## clean RuAl(110), surface Ru atom (bonded to 6 Al and 4 Ru, and to Cl and Ga of the adsorbate; 0.2 Å above the adsorbate-free surface's top heavy atom) beside reacted GaCl3 (split into ClGa (on Ru) and 2 × Cl (on Al and Ru)), coverage 1.00 per nm²
PBEsol ΔSCF on r2SCAN+rVV10 geometries results
remark: its lab check passed, but had no case like this; other products may be lower
binding energy offset of the ruthenium 3d5/2 photoemission peak from the substrate's own peak: 0.12 eV